crystal; space group; method; ΔEf [eV per atom]
Ba2ReMnH6; Fm-3m; r²SCAN; -0.2
Fe₄NbTi; F4̄3m; r²SCAN; -0.1
FeCo₃Cs₃O₈; P2; r2SCAN+U; -1.4
NiHfB₂; Pnma; r²SCAN; -0.8
CuIrH₈; I4̄; r2SCAN+D4; 0.1
PbHgInF7; Cm; HSE06; -2.2
GaGeI₃Br₂; P1̄; r2SCAN+D4; -0.6
WFeBa₂O₆; P6̄m2; r2SCAN+U; -2.5
Mg₃LaP₃; P3̄1m; r²SCAN; -1.1
TcBe₂N₃; P6₃/mmc; r²SCAN; -0.8
HgAgCs₄O₄; Cmmm; r²SCAN; -1.0
LaCo4Si2B2; P-4; PBE; -0.4
WZnRa₂O₆; P6₃mc; r²SCAN; -2.6
ZrScN₂; P4/mmm; r²SCAN; -2.1
FeMnAgO₄; P2/c; r2SCAN+U; -1.4
ZrTi3Fe8; P-4m2; r²SCAN; -0.2
NbAuCs₂Se₄; Fddd; PBE; -1.0
FeBrF₂; Immm; r2SCAN+U; -1.9
CdSnP8; P1; r²SCAN; 0.0
NdC₄SeF; P1; r2SCAN+rVV10; -1.3
VCuF₆; P1̄; r2SCAN+U; -2.6
VTiLi₂O₅; P4/nmm; r2SCAN+U; -2.7
Fe6NiRh; P4/mmm; r²SCAN; -0.1
Au₂PbS₂; P2₁/c; r2SCAN+rVV10; -0.3
ScLiSi; F4̄3m; r²SCAN; -0.4
NbTa₂B₆; P6/mmm; PBE; -0.7
Li₄Ca₂O₇B₂; C2/m; r²SCAN; -2.7
ordered Cs₀.₅Li₀.₅Cl; P4/nmm; r²SCAN; -2.2
Li5Fe3F12; P1; r2SCAN+U; -2.9
Pb₃Sr₅; I4/mcm; r²SCAN; -0.7
CrLiK₂Br₆; P3̄m1; r2SCAN+rVV10; -1.6
LaCo2Se2; I4/mmm; r²SCAN; -0.8